Relaxed structures from a DFT study of Co on Bi's site in BiSbTe3 (P2/m)

They can include metastable forms and reference structures, such as a clean host or a free molecule. Learned potentials proposed many of the starting structures, and made any amorphous part.

A periodic cell (Bi19CoSb20Te60), relaxed in r2SCAN+rVV10:
100
Lattice="10.0357 4.3389 -10.3972 -2.5098 13.0166 10.3928 12.5419 4.3389 10.384" pbc="T T T"
Te 11.471 6.105 -7.076
Te 7.636 4.335 -6.731
Te 13.881 6.517 -3.75
Te 9.982 4.343 -3.693
Te 6.32 6.465 -3.731
Te 9.987 8.618 -3.707
Bi 5.029 4.33 -2.036
Sb 8.783 6.486 -1.973
Sb 16.301 6.505 -1.983
Bi 12.551 8.665 -2.019
Sb 8.771 10.831 -2.015
Te 7.523 13.002 -0.051
Te 7.507 4.332 -0.001
Te 3.765 6.498 -0.009
Te 11.28 6.508 0.014
Te 7.53 8.68 -0.007
Te 15.06 8.691 0.008
Te 11.295 10.861 -0.023
Te 3.618 1.931 0.151
Te 11.14 15.443 0.15
Co 10.029 17.358 1.67
Sb 21.401 10.805 1.941
Sb 6.348 15.237 1.937
Bi 2.51 4.297 1.991
Bi 9.99 4.315 2.048
Sb 6.28 6.512 1.998
Sb 13.814 6.51 1.999
Bi 2.491 8.659 2.04
Bi 10.016 8.704 2.034
Bi 17.565 8.682 2.023
Sb 6.293 10.869 2.007
Sb 13.812 10.858 1.992
Bi 17.553 13.044 2.048
Bi 10.036 13.061 1.975
Sb 13.725 15.22 1.95
Te 8.966 15.593 3.313
Te 12.098 17.362 3.282
Te 5.073 4.334 3.676
Te 16.252 6.518 3.749
Te 5.085 8.693 3.69
Te 12.612 8.698 3.685
Te 16.241 10.859 3.748
Te 12.592 13.046 3.662
Te 20.175 12.987 3.686
Te 5.14 13.055 3.689
Te 1.182 6.467 3.759
Te 8.71 6.524 3.753
Te 8.716 10.905 3.754
Te 16.183 15.219 3.753
Te 11.358 6.506 6.639
Te 3.833 10.854 6.622
Te 11.358 10.862 6.627
Te 3.835 15.189 6.632
Te 11.36 15.199 6.635
Te 18.879 15.163 6.609
Te 7.492 4.352 6.732
Te 3.82 6.536 6.668
Te -0.061 8.673 6.694
Te 7.455 8.68 6.701
Te 14.988 8.676 6.693
Te 14.983 13.02 6.691
Te 7.487 13.058 6.678
Te 14.937 17.357 6.676
Bi 2.53 8.686 8.339
Bi 2.518 13.02 8.343
Bi 17.559 17.344 8.328
Bi 10.053 4.345 8.366
Sb 13.787 6.515 8.374
Bi 10.044 8.704 8.354
Sb -1.264 10.845 8.385
Sb 6.273 10.87 8.381
Sb 13.782 10.859 8.392
Bi 10.052 13.036 8.358
Bi 17.563 13.021 8.367
Sb 6.273 15.196 8.392
Sb 13.775 15.186 8.392
Bi 10.054 17.363 8.365
Sb 6.283 6.542 8.458
Te 8.78 6.525 10.383
Te 5.022 8.708 10.382
Te 12.543 8.68 10.365
Te 8.776 10.855 10.383
Te 5.013 13.025 10.37
Te 12.544 13.012 10.393
Te 8.777 15.192 10.394
Te 16.305 15.183 10.386
Te 12.557 17.361 10.401
Te 16.317 19.528 10.369
Te -2.244 13.018 10.531
Sb 3.688 15.162 12.34
Sb 11.302 10.832 12.402
Bi 7.482 13.019 12.433
Sb 11.298 15.184 12.389
Bi 15.074 17.363 12.429
Te 10.092 13.015 14.08
Te 13.737 15.19 14.137
Te 10.092 17.357 14.076
Te 6.143 15.16 14.15
Te 8.844 15.195 17.027
Te 12.473 17.355 17.065

A periodic cell (Bi19CoSb20Te60, charge -2, atomic moments summing to 1.9 μB), relaxed in r2SCAN+rVV10 with forces of up to 0.14 eV/Å left:
100
Lattice="10.0357 4.3389 -10.3972 -2.5098 13.0166 10.3928 12.5419 4.3389 10.384" pbc="T T T"
Te 11.377 6.257 -6.882
Te 7.63 4.343 -6.706
Te 13.863 6.519 -3.768
Te 9.979 4.34 -3.706
Te 6.316 6.454 -3.718
Te 9.974 8.649 -3.712
Bi 12.549 8.708 -2.052
Sb 8.744 6.479 -1.995
Sb 16.325 6.544 -2.012
Sb 8.777 10.829 -2.022
Bi 4.972 4.244 -1.926
Te 7.528 4.34 -0.011
Te 3.76 6.508 -0.009
Te 11.289 6.509 0.02
Te 7.525 8.671 0.003
Te 15.052 8.689 0.007
Te 11.289 10.844 -0.005
Te 7.52 13.005 -0.023
Te 3.684 2.044 0.068
Bi 2.485 4.268 2.05
Bi 10.003 4.326 2.032
Sb 6.273 6.488 1.995
Sb 13.806 6.512 1.981
Bi 2.491 8.659 2.038
Bi 10.019 8.694 2.034
Bi 17.57 8.679 2.013
Sb 21.421 10.815 1.999
Sb 6.288 10.857 1.998
Sb 13.808 10.874 1.981
Bi 17.555 13.032 2.039
Bi 10.009 13.087 2.029
Sb 6.376 15.216 2.005
Sb 13.742 15.249 2
Co 10.039 17.353 2.08
Te 8.866 15.432 3.515
Te 12.298 17.36 3.455
Te 5.068 4.322 3.704
Te 16.253 6.519 3.745
Te 5.082 8.674 3.689
Te 12.614 8.698 3.685
Te 16.242 10.855 3.746
Te 5.118 13.04 3.69
Te 20.161 13.002 3.688
Te 12.592 13.057 3.685
Te 1.184 6.484 3.763
Te 8.701 6.509 3.755
Te 8.712 10.882 3.753
Te 16.204 15.212 3.75
Te 11.358 6.499 6.648
Te 11.356 10.851 6.631
Te 11.356 15.201 6.63
Te 18.881 15.167 6.62
Te 7.497 4.345 6.74
Te 3.805 6.557 6.679
Te -0.062 8.686 6.725
Te 7.454 8.676 6.699
Te 14.989 8.664 6.713
Te 3.822 10.846 6.652
Te 7.47 13.037 6.683
Te 14.987 13.019 6.689
Te 3.822 15.186 6.651
Te 14.959 17.359 6.675
Bi 17.565 17.351 8.332
Sb 6.261 6.531 8.431
Sb 13.787 6.492 8.424
Bi 10.042 8.676 8.361
Sb 13.79 10.839 8.392
Sb -1.26 10.858 8.432
Sb 6.256 10.864 8.39
Bi 2.502 13.015 8.387
Bi 10.047 13.033 8.352
Bi 17.572 12.982 8.359
Sb 6.258 15.197 8.381
Sb 13.787 15.196 8.383
Bi 10.057 17.389 8.351
Bi 10.135 4.345 8.452
Bi 2.475 8.761 8.457
Te 8.769 6.524 10.384
Te 5.03 8.692 10.387
Te 12.544 8.684 10.373
Te 8.78 10.855 10.387
Te 5.017 13.026 10.382
Te 12.542 13.017 10.386
Te 8.782 15.192 10.392
Te 16.303 15.183 10.389
Te 12.545 17.357 10.402
Te 16.294 19.522 10.368
Te 1.17 10.987 10.468
Te -2.377 13.023 10.455
Sb 11.298 10.835 12.403
Bi 7.499 13.024 12.429
Sb 3.698 15.133 12.413
Sb 11.303 15.193 12.368
Bi 15.068 17.36 12.415
Te 10.097 13.02 14.082
Te 13.735 15.19 14.135
Te 10.095 17.359 14.074
Te 6.165 15.172 14.153
Te 8.848 15.194 17.043
Te 12.472 17.354 17.087

A periodic cell (Bi19CoSb20Te60, charge -1, atomic moments summing to 2.7 μB), relaxed in r2SCAN+rVV10:
100
Lattice="10.0357 4.3389 -10.3972 -2.5098 13.0166 10.3928 12.5419 4.3389 10.384" pbc="T T T"
Te 11.367 6.274 -6.902
Te 7.625 4.341 -6.71
Te 13.863 6.514 -3.758
Te 9.974 4.339 -3.694
Te 6.315 6.456 -3.717
Te 9.974 8.643 -3.702
Bi 4.991 4.274 -1.955
Sb 8.757 6.487 -1.987
Sb 16.307 6.526 -2.003
Bi 12.548 8.687 -2.032
Sb 8.771 10.829 -2.011
Te 7.522 4.338 0.002
Te 3.758 6.508 -0.002
Te 11.285 6.508 0.022
Te 7.524 8.672 0.006
Te 15.054 8.689 0.012
Te 11.288 10.846 -0.001
Te 7.52 13.002 -0.023
Te 3.681 2.042 0.081
Te 11.201 15.329 0.084
Bi 2.5 4.289 2.025
Bi 10.002 4.325 2.041
Sb 6.276 6.5 2.003
Sb 13.807 6.511 1.993
Bi 2.489 8.664 2.043
Bi 10.015 8.692 2.041
Bi 17.563 8.679 2.025
Sb 21.399 10.812 1.968
Sb 6.286 10.858 2.004
Sb 13.81 10.863 1.995
Bi 17.555 13.03 2.043
Bi 10.023 13.066 2.014
Sb 6.348 15.22 1.98
Sb 13.749 15.22 1.981
Co 10.038 17.347 1.977
Te 12.325 17.361 3.441
Te 8.854 15.416 3.501
Te 5.071 4.332 3.7
Te 5.08 8.68 3.695
Te 12.61 8.692 3.691
Te 5.116 13.044 3.688
Te 12.595 13.043 3.688
Te 20.161 12.993 3.682
Te 1.186 6.483 3.759
Te 8.705 6.513 3.761
Te 16.249 6.516 3.751
Te 8.713 10.884 3.755
Te 16.243 10.855 3.755
Te 16.204 15.204 3.751
Te 11.358 6.5 6.647
Te 3.819 10.847 6.649
Te 11.353 10.851 6.63
Te 11.352 15.198 6.636
Te 18.879 15.166 6.62
Te 7.487 4.347 6.737
Te 3.803 6.549 6.682
Te -0.065 8.679 6.721
Te 7.45 8.677 6.7
Te 14.986 8.666 6.711
Te 7.465 13.036 6.689
Te 14.983 13.018 6.695
Te 3.819 15.184 6.65
Te 14.954 17.359 6.682
Bi 17.562 17.347 8.339
Bi 10.108 4.342 8.427
Sb 6.262 6.523 8.424
Sb 13.786 6.5 8.408
Bi 2.491 8.734 8.43
Bi 10.041 8.682 8.361
Sb -1.266 10.847 8.415
Sb 13.784 10.845 8.393
Sb 6.259 10.859 8.392
Bi 2.508 13.016 8.377
Bi 10.045 13.028 8.358
Bi 17.57 12.998 8.363
Sb 6.259 15.191 8.392
Sb 13.779 15.192 8.391
Bi 10.05 17.373 8.365
Te 8.775 6.52 10.39
Te 5.024 8.695 10.397
Te 12.542 8.682 10.375
Te 8.775 10.85 10.391
Te 5.014 13.021 10.387
Te 12.54 13.014 10.39
Te 8.776 15.189 10.396
Te 16.301 15.183 10.391
Te 12.545 17.358 10.403
Te 16.3 19.522 10.377
Te -2.38 13.016 10.456
Sb 11.298 10.835 12.401
Bi 7.496 13.019 12.431
Sb 3.708 15.158 12.385
Sb 11.299 15.188 12.381
Bi 15.062 17.359 12.423
Te 10.095 13.016 14.083
Te 13.732 15.19 14.142
Te 10.095 17.356 14.079
Te 6.165 15.172 14.151
Te 8.846 15.189 17.04
Te 12.47 17.351 17.085

A periodic cell (Bi9CoSb10Te30), relaxed in HSE06:
50
Lattice="-7.5259 8.6777 0.0044 5.0161 4.3389 10.3884 2.5098 8.6777 -10.3928" pbc="T T T"
Sb 1.352 10.815 -8.437
Bi -2.476 13.091 -8.374
Te -3.56 15.608 -7.07
Te 0.124 8.665 -6.757
Te 0.132 13.003 -6.725
Te -1.205 6.506 -3.711
Te -1.202 10.843 -3.705
Te 2.438 8.674 -3.642
Te -5.095 13.047 -3.628
Te 2.492 12.995 -3.628
Te -1.213 15.124 -3.636
Sb 1.249 6.502 -1.973
Bi -2.502 8.673 -2.006
Sb -6.301 10.85 -1.982
Sb 1.251 10.799 -1.965
Bi -2.492 13.003 -2.004
Bi 5.017 12.965 -1.982
Bi -2.5 17.324 -1.959
Sb 1.269 15.154 -1.903
Te -0.024 4.346 -0.027
Te 0.006 8.691 0.012
Te 3.756 10.851 0.015
Te 0.005 12.999 0.02
Te -3.758 15.179 0.025
Te 3.76 15.177 0.007
Te 0.036 17.325 0.001
Te -7.272 8.688 0.145
Te -3.907 6.758 0.171
Te -3.92 10.608 0.182
Co -5.017 8.671 1.67
Bi 2.486 4.308 1.997
Sb -1.34 6.524 1.986
Sb -1.326 10.835 1.982
Sb 6.35 10.915 1.966
Sb -1.231 15.215 2.036
Bi 2.466 8.675 2.087
Bi 2.469 13.034 2.06
Te 1.458 1.769 3.304
Te -2.954 8.676 3.286
Te 1.147 6.493 3.735
Te 5.151 8.701 3.665
Te 1.149 10.826 3.749
Te -2.457 12.994 3.656
Te 1.208 15.232 3.752
Te 3.774 6.53 6.694
Te -3.673 10.822 6.721
Te -0.095 13.034 6.737
Te -0.114 8.666 6.758
Bi 2.516 8.657 8.334
Sb -1.262 10.835 8.41

A periodic cell (Bi9CoSb10Te30, net moment 2 μB), relaxed in HSE06:
50
Lattice="-7.5259 8.6777 0.0044 5.0161 4.3389 10.3884 2.5098 8.6777 -10.3928" pbc="T T T"
Sb 1.36 10.831 -8.445
Bi -2.502 13.076 -8.351
Te -3.679 15.408 -6.901
Te 0.133 8.676 -6.743
Te 0.112 13.018 -6.726
Te -1.206 6.514 -3.732
Te 2.427 8.677 -3.664
Te -1.213 10.849 -3.725
Te -5.109 13.035 -3.656
Te 2.449 12.988 -3.666
Te -1.226 15.137 -3.685
Sb 1.247 6.505 -1.993
Bi -2.505 8.676 -2.027
Sb 1.262 10.822 -1.966
Sb -6.311 10.86 -1.987
Bi -2.514 12.976 -1.994
Bi 5.049 12.983 -1.988
Bi -2.486 17.316 -1.995
Sb 1.255 15.127 -1.94
Te 0.005 4.322 -0.038
Te 3.767 6.514 -0.006
Te -7.448 8.679 0.045
Te 0 8.681 0.005
Te 3.734 10.845 -0.009
Te 0.016 13.022 -0.004
Te 3.743 15.169 -0.025
Te 0.018 17.332 0.007
Te -3.874 6.657 0.13
Te -3.844 10.72 0.095
Co -4.997 8.68 1.812
Bi 2.472 4.298 2.016
Sb -1.308 6.559 2.039
Sb -1.298 10.82 2.035
Sb 6.359 10.907 1.984
Bi 2.497 13.029 2.031
Sb -1.235 15.218 2.022
Bi 2.478 8.677 2.063
Te 1.348 1.931 3.476
Te -2.647 8.677 3.49
Te 1.171 6.484 3.747
Te 5.132 8.688 3.666
Te 1.185 10.836 3.746
Te -2.456 12.983 3.675
Te 1.199 15.2 3.74
Te 3.779 6.538 6.673
Te -0.1 8.691 6.72
Te -3.687 10.829 6.663
Te -0.092 13.022 6.705
Bi 2.495 8.684 8.359
Sb -1.264 10.831 8.361

A periodic cell (Bi9CoSb10Te30, charge -1, net moment 3 μB), relaxed in HSE06:
50
Lattice="-7.5259 8.6777 0.0044 5.0161 4.3389 10.3884 2.5098 8.6777 -10.3928" pbc="T T T"
Sb 1.341 10.832 -8.435
Bi -2.487 13.075 -8.374
Te -3.673 15.405 -6.91
Te 0.119 8.675 -6.754
Te 0.113 13.013 -6.728
Te -1.212 6.503 -3.712
Te 2.43 8.682 -3.667
Te -1.22 10.846 -3.715
Te 2.455 12.988 -3.654
Te -1.226 15.115 -3.668
Te -5.107 13.028 -3.642
Sb 1.24 6.498 -1.99
Bi -2.506 8.676 -2.007
Sb 1.26 10.824 -1.989
Sb -6.319 10.857 -1.979
Bi -2.528 12.955 -1.963
Bi 5.072 12.994 -1.957
Sb 1.258 15.126 -1.963
Bi -2.487 17.308 -2.002
Te 0.006 4.332 -0.041
Te -7.444 8.681 0.039
Te 0.004 8.676 0.003
Te 3.74 10.842 -0.005
Te 0.012 13.016 -0.009
Te -3.756 15.188 0.002
Te 3.747 15.178 -0.018
Te 0.006 17.331 0.001
Te -3.855 6.64 0.083
Te -3.828 10.731 0.085
Co -4.99 8.687 1.937
Bi 2.482 4.313 2.009
Sb -1.298 6.541 1.99
Bi 2.486 8.681 2.045
Sb -1.297 10.831 1.982
Sb 6.354 10.899 1.964
Bi 2.49 13.033 2.02
Sb -1.228 15.211 1.996
Te 1.332 1.971 3.492
Te -2.657 8.673 3.45
Te 5.138 8.683 3.649
Te 1.164 6.5 3.726
Te 1.187 10.84 3.726
Te -2.445 12.985 3.654
Te 1.2 15.213 3.727
Te 3.779 6.536 6.702
Te -0.102 8.682 6.737
Te -3.703 10.836 6.692
Te -0.097 13.023 6.73
Bi 2.481 8.694 8.4
Sb -1.265 10.83 8.388

A periodic cell (Bi9CoSb10Te30, charge -2, net moment 2 μB), relaxed in HSE06 with forces of up to 0.19 eV/Å left:
50
Lattice="-7.5259 8.6777 0.0044 5.0161 4.3389 10.3884 2.5098 8.6777 -10.3928" pbc="T T T"
Sb 1.364 10.844 -8.413
Bi -2.497 13.102 -8.356
Te -3.684 15.405 -6.905
Te 0.137 8.677 -6.751
Te 0.102 13.029 -6.726
Te -1.213 6.501 -3.708
Te 2.425 8.68 -3.68
Te -1.231 10.838 -3.715
Te -5.117 13.025 -3.652
Te 2.45 12.984 -3.655
Te -1.224 15.125 -3.68
Sb 1.239 6.497 -2.001
Bi -2.525 8.678 -2
Sb 1.283 10.833 -1.992
Sb -6.331 10.865 -1.975
Sb 1.258 15.107 -1.973
Bi -2.477 17.292 -2.013
Bi -2.552 12.919 -1.938
Bi 5.113 13.01 -1.929
Te 0.014 4.326 -0.05
Te -7.449 8.679 0.038
Te 0.003 8.671 -0.002
Te 3.73 10.836 -0.018
Te 0.024 13.025 -0.029
Te -3.755 15.191 -0.011
Te 3.743 15.172 -0.033
Te 0.005 17.33 -0.001
Te -3.844 6.615 0.054
Te -3.809 10.755 0.062
Bi 2.456 4.295 2.035
Sb -1.317 6.573 2
Co -4.984 8.699 2.018
Bi 2.49 8.684 2.035
Sb -1.32 10.8 1.989
Sb 6.387 10.893 1.979
Bi 2.506 13.021 2.006
Sb -1.235 15.202 1.986
Te 1.32 1.978 3.504
Te -2.645 8.681 3.452
Te 5.14 8.668 3.65
Te 1.16 6.504 3.72
Te 1.201 10.839 3.717
Te -2.449 12.966 3.656
Te 1.201 15.204 3.711
Te 3.781 6.536 6.711
Te -0.096 8.694 6.725
Te -3.697 10.838 6.678
Te -0.097 13.018 6.719
Bi 2.436 8.737 8.438
Sb -1.257 10.835 8.368

A periodic cell (Bi9CoSb10Te30, net moment 2 μB), relaxed in HSE06 with forces of up to 0.14 eV/Å left:
50
Lattice="-7.5259 8.6777 0.0044 5.0161 4.3389 10.3884 2.5098 8.6777 -10.3928" pbc="T T T"
Sb 1.335 10.836 -8.424
Bi -2.493 13.095 -8.356
Te -3.703 15.39 -6.902
Te 0.121 8.679 -6.748
Te 0.114 13.016 -6.715
Te -1.198 6.521 -3.737
Te 2.419 8.683 -3.68
Te -1.223 10.837 -3.732
Te -5.116 13.03 -3.655
Te 2.428 12.998 -3.684
Te -1.24 15.125 -3.689
Sb 1.249 6.504 -1.99
Bi -2.509 8.671 -2.022
Sb 1.259 10.829 -1.993
Sb -6.298 10.866 -1.965
Bi -2.521 12.967 -1.996
Bi 5.063 12.987 -1.977
Sb 1.26 15.116 -1.966
Bi -2.498 17.321 -2
Te 0.012 4.319 -0.049
Te 3.762 6.509 0.002
Te -7.483 8.676 0.025
Te 0.006 8.679 -0.001
Te 3.738 10.844 -0.015
Te 0.012 13.026 -0.012
Te 3.735 15.175 -0.031
Te 0.002 17.33 0.018
Te -3.864 6.66 0.133
Te -3.85 10.714 0.105
Co -4.954 8.671 1.897
Bi 2.486 4.29 2.016
Sb -1.291 6.558 2.032
Sb -1.278 10.83 2.04
Sb 6.348 10.897 1.967
Bi 2.491 13.036 2.03
Sb -1.231 15.217 2.015
Bi 2.491 8.675 2.057
Te 1.321 1.963 3.468
Te -2.603 8.678 3.511
Te 1.176 6.491 3.745
Te 5.131 8.683 3.662
Te -2.453 12.974 3.685
Te 1.198 15.197 3.74
Te 1.185 10.832 3.751
Te 3.786 6.548 6.676
Te -0.097 8.687 6.717
Te -3.681 10.828 6.662
Te -0.098 13.014 6.707
Bi 2.498 8.691 8.354
Sb -1.256 10.838 8.367

A periodic cell (Bi9CoSb10Te30, charge -1, net moment 1 μB), relaxed in HSE06:
50
Lattice="-7.5259 8.6777 0.0044 5.0161 4.3389 10.3884 2.5098 8.6777 -10.3928" pbc="T T T"
Sb 1.352 10.824 -8.457
Bi -2.472 13.104 -8.388
Te -3.607 15.549 -7.041
Te 0.128 8.678 -6.767
Te 0.118 13.005 -6.739
Te -1.207 6.51 -3.724
Te 2.419 8.683 -3.661
Te -1.24 10.838 -3.716
Te 2.414 12.993 -3.671
Te -1.256 15.111 -3.667
Te -5.106 13.039 -3.641
Sb 1.242 6.506 -1.984
Bi -2.518 8.67 -2.007
Sb 1.254 10.834 -1.987
Sb -6.305 10.873 -1.954
Bi -2.509 12.976 -1.986
Bi 5.071 12.983 -1.969
Sb 1.267 15.116 -1.95
Bi -2.501 17.322 -1.986
Te 0 4.326 -0.055
Te 3.762 6.507 0.001
Te 0.001 8.679 0.011
Te 3.732 10.849 -0.019
Te 0.012 13.017 -0.011
Te 3.734 15.188 -0.034
Te 0.006 17.328 0.007
Te -3.918 6.743 0.185
Te -3.892 10.63 0.159
Co -4.946 8.685 1.793
Sb 6.364 10.918 1.937
Bi 2.491 4.283 1.989
Sb -1.291 6.572 2.037
Sb -1.285 10.804 2.044
Bi 2.489 13.044 2.03
Sb -1.224 15.213 2.007
Bi 2.489 8.671 2.053
Te 1.403 1.818 3.361
Te -2.606 8.676 3.501
Te 5.155 8.698 3.645
Te 1.178 6.484 3.739
Te 1.201 10.844 3.741
Te -2.458 12.974 3.666
Te 1.196 15.217 3.73
Te 3.774 6.545 6.668
Te -0.11 8.676 6.719
Te -3.703 10.823 6.677
Te -0.103 13.014 6.73
Bi 2.493 8.666 8.337
Sb -1.265 10.836 8.383
Te -2.505 13.015 10.358

A periodic cell (Bi9CoSb10Te30, charge -1, net moment 3 μB), relaxed in HSE06:
50
Lattice="-7.5259 8.6777 0.0044 5.0161 4.3389 10.3884 2.5098 8.6777 -10.3928" pbc="T T T"
Sb 1.359 10.839 -8.432
Bi -2.488 13.095 -8.38
Te -3.677 15.417 -6.917
Te 0.126 8.679 -6.765
Te 0.109 13.011 -6.734
Te -1.208 6.511 -3.721
Te 2.421 8.682 -3.666
Te -1.233 10.835 -3.722
Te 2.446 12.987 -3.651
Te -1.236 15.121 -3.674
Te -5.114 13.03 -3.645
Sb 1.242 6.513 -1.983
Bi -2.511 8.671 -2.019
Sb 1.258 10.83 -1.986
Sb -6.305 10.873 -1.97
Bi -2.524 12.966 -1.987
Bi 5.077 12.989 -1.966
Sb 1.26 15.116 -1.951
Bi -2.496 17.316 -1.998
Te 0.007 4.332 -0.05
Te -7.45 8.675 0.033
Te -0.005 8.67 -0.006
Te 3.738 10.845 -0.026
Te 0.011 13.015 -0.02
Te -3.764 15.184 -0.004
Te 3.744 15.178 -0.039
Te 0.001 17.325 0.004
Te -3.874 6.646 0.093
Te -3.848 10.718 0.092
Co -4.962 8.68 1.823
Bi 2.48 4.295 2.012
Sb -1.295 6.557 2.006
Bi 2.489 8.678 2.033
Sb -1.291 10.825 2.021
Sb 6.373 10.903 1.956
Bi 2.498 13.042 2.012
Sb -1.223 15.222 1.989
Te 1.338 1.952 3.483
Te -2.655 8.675 3.458
Te 5.135 8.683 3.64
Te 1.168 6.5 3.722
Te 1.196 10.842 3.722
Te -2.451 12.974 3.663
Te 1.2 15.211 3.717
Te 3.783 6.538 6.693
Te -0.103 8.68 6.727
Te -3.703 10.828 6.675
Te -0.097 13.018 6.721
Bi 2.483 8.69 8.365
Sb -1.254 10.838 8.36

A periodic cell (Bi9CoSb10Te30), relaxed in DD-RSH-CAM:
50
Lattice="-7.5259 8.6777 0.0044 5.0161 4.3389 10.3884 2.5098 8.6777 -10.3928" pbc="T T T"
Sb 1.35 10.812 -8.435
Bi -2.476 13.079 -8.355
Te -3.578 15.578 -7.023
Te 0.126 8.666 -6.726
Te 0.135 12.997 -6.701
Te -1.202 6.507 -3.747
Te 2.433 8.677 -3.669
Te -1.202 10.851 -3.746
Te 2.476 12.993 -3.666
Te -5.103 13.052 -3.662
Te -1.207 15.13 -3.674
Sb 1.249 6.505 -1.975
Bi -2.501 8.673 -2.03
Sb 1.246 10.804 -1.968
Sb -6.305 10.858 -1.991
Bi -2.497 13.004 -2.015
Bi 5.008 12.97 -2.002
Bi -2.502 17.326 -1.973
Sb 1.27 15.154 -1.905
Te -0.019 4.347 -0.021
Te 0.001 8.688 0.013
Te 3.758 10.852 0.014
Te 0.001 12.996 0.022
Te -3.757 15.177 0.025
Te 3.764 15.18 0.011
Te 0.032 17.33 0.005
Te -7.311 8.679 0.125
Te -3.897 6.736 0.166
Te -3.894 10.634 0.159
Co -5.021 8.686 1.694
Bi 2.49 4.307 2.013
Sb -1.324 6.515 1.998
Sb -1.317 10.836 1.997
Sb 6.341 10.911 1.977
Sb -1.232 15.21 2.037
Bi 2.47 8.673 2.095
Bi 2.476 13.034 2.068
Te -2.888 8.668 3.326
Te 1.435 1.795 3.384
Te 5.152 8.698 3.692
Te -2.449 12.997 3.689
Te 1.154 6.49 3.772
Te 1.153 10.827 3.781
Te 1.208 15.228 3.781
Te 3.778 6.525 6.647
Te -0.125 8.664 6.725
Te -3.683 10.822 6.686
Te -0.104 13.04 6.705
Bi 2.515 8.657 8.326
Sb -1.263 10.838 8.397

A periodic cell (Bi9CoSb10Te30, net moment 2 μB), relaxed in DD-RSH-CAM with forces of up to 0.12 eV/Å left:
50
Lattice="-7.5259 8.6777 0.0044 5.0161 4.3389 10.3884 2.5098 8.6777 -10.3928" pbc="T T T"
Sb 1.347 10.848 -8.416
Bi -2.503 13.065 -8.341
Te -3.707 15.355 -6.826
Te 0.136 8.675 -6.708
Te 0.109 13.016 -6.683
Te -1.207 6.513 -3.765
Te -1.21 10.847 -3.761
Te 2.419 8.676 -3.696
Te -5.115 13.035 -3.687
Te 2.438 12.991 -3.691
Te -1.216 15.149 -3.713
Sb 1.245 6.493 -2.003
Bi -2.506 8.675 -2.042
Sb 1.264 10.821 -1.984
Sb -6.3 10.856 -2.005
Bi -2.514 12.979 -2.009
Bi 5.041 12.984 -2.01
Sb 1.263 15.138 -1.95
Bi -2.495 17.319 -2.012
Te 0.008 4.317 -0.044
Te -7.454 8.68 0.044
Te 0.002 8.677 0.001
Te 3.737 10.841 -0.01
Te 0.016 13.026 -0.011
Te -3.755 15.191 -0.004
Te 3.749 15.171 -0.03
Te 0.016 17.338 -0.005
Te -3.843 6.615 0.087
Te -3.823 10.749 0.076
Co -5.011 8.68 1.846
Bi 2.466 4.313 2.035
Sb -1.301 6.553 2.032
Sb -1.294 10.82 2.017
Sb 6.355 10.899 1.996
Bi 2.5 13.026 2.042
Sb -1.245 15.204 2.016
Bi 2.485 8.683 2.078
Te -2.612 8.678 3.54
Te 1.314 2.001 3.56
Te 5.13 8.678 3.692
Te -2.448 12.98 3.699
Te 1.174 6.492 3.786
Te 1.189 10.836 3.777
Te 1.202 15.195 3.77
Te 3.786 6.53 6.643
Te -3.695 10.831 6.631
Te -0.099 8.687 6.699
Te -0.095 13.028 6.673
Bi 2.483 8.688 8.354
Sb -1.26 10.832 8.359

A periodic cell (Bi9CoSb10Te30, charge -1, net moment 3 μB), relaxed in DD-RSH-CAM:
50
Lattice="-7.5259 8.6777 0.0044 5.0161 4.3389 10.3884 2.5098 8.6777 -10.3928" pbc="T T T"
Sb 1.339 10.837 -8.421
Bi -2.494 13.08 -8.353
Te -3.716 15.356 -6.84
Te 0.127 8.673 -6.732
Te 0.109 13.004 -6.715
Te -1.211 6.508 -3.743
Te 2.42 8.683 -3.69
Te -1.225 10.838 -3.746
Te -5.118 13.036 -3.675
Te 2.441 12.995 -3.68
Te -1.222 15.14 -3.706
Sb 1.241 6.501 -1.998
Bi -2.517 8.673 -2.021
Sb 1.258 10.829 -1.996
Sb -6.309 10.856 -1.993
Bi -2.528 12.964 -1.989
Bi 5.056 12.987 -1.983
Sb 1.257 15.134 -1.972
Bi -2.493 17.318 -2.015
Te 0.006 4.335 -0.038
Te -7.461 8.678 0.037
Te 0 8.674 0
Te 3.743 10.841 -0.006
Te 0.011 13.015 -0.009
Te -3.76 15.185 0.003
Te 3.751 15.179 -0.017
Te 0.01 17.334 0.002
Te -3.841 6.614 0.069
Te -3.816 10.753 0.076
Bi 2.483 4.31 2.032
Sb -1.289 6.54 2.002
Co -4.99 8.684 1.969
Sb -1.284 10.828 1.991
Sb 6.347 10.885 1.974
Bi 2.499 13.025 2.037
Sb -1.231 15.207 2.003
Bi 2.488 8.685 2.059
Te -2.581 8.675 3.504
Te 1.301 2.018 3.562
Te 1.178 6.497 3.747
Te 5.133 8.678 3.671
Te -2.438 12.98 3.68
Te 1.21 15.208 3.746
Te 1.196 10.844 3.752
Te -3.704 10.832 6.648
Te 3.783 6.527 6.662
Te -0.109 8.682 6.71
Te -0.099 13.022 6.696
Bi 2.477 8.696 8.375
Sb -1.262 10.835 8.378
